Fm-3m BaS(100) on I4/mmm Rb2CaH4(001) by r2SCAN+rVV10 with HSE06 band edges -> valence band lineup (BaS measured from Rb$_{2}$CaH$_{4}$) 0.557 eV, conduction band lineup (BaS measured from Rb$_{2}$CaH$_{4}$) -0.805 eV
tetragonal Th$_{4}$SnO$_{6}$ (I4/mmm, no. 139) by r²SCAN -> volume per atom 17.4 Å³/atom
LiBr(100) [Fm$\bar{3}$m] deposited on CaP(10$\bar{1}$0) [P$\bar{6}$2m] by r2SCAN+rVV10 with HSE06 band edges -> valence band lineup (LiBr measured from CaP) -3.71 eV, conduction band lineup (LiBr measured from CaP) 1.39 eV
bilayer MoCu2Se4 by r2SCAN+rVV10 -> normal stiffness per unit area 56.4 GPa/nm, tangential interface stiffness (K$_{t}$) 22.9 GPa/nm, interlayer gap between outermost atomic planes 2.57 Å
rhombohedral TiTa$_{4}$VW$_{4}$ (R$\bar{3}$m, no. 166) by r²SCAN (remark: the magnetic order is undecided) -> maximum local magnetic moment 0.53 μ_B, magnetization 0.00 T, magnitude of the spin polarization at the Fermi level 0.00 %, FM stabilisation energy against the most favourable competing order -1 meV per magnetic atom
ZnSe(110) [F$\bar{4}$3m] deposited on KDyS$_{2}$(10$\bar{1}$4) [R$\bar{3}$m] by r2SCAN+rVV10 with HSE06 band edges (remark: 4f levels left out) -> valence band lineup (ZnSe measured from KDyS$_{2}$) 0.521 eV, conduction band lineup (ZnSe measured from KDyS$_{2}$) -0.299 eV
Ba$_{2}$OTe(001) [P4/nmm] deposited on AlGaN$_{2}$(010) [Pmc2$_{1}$] [wurtzite (10-10)] by r2SCAN+rVV10 with HSE06 band edges -> valence band lineup (Ba$_{2}$OTe measured from AlGaN$_{2}$) 0.536 eV, conduction band lineup (Ba$_{2}$OTe measured from AlGaN$_{2}$) -1.44 eV
Ag(111) [Fm$\bar{3}$m]/CaAl$_{4}$O$_{7}$(11$\bar{1}$) [C2/c] contact by r2SCAN+rVV10 with HSE06 band edges (remark: this method failed a lab check: a barrier's change between two metals on one substrate) -> n-type SBH 2.95 eV, p-type SBH 2.93 eV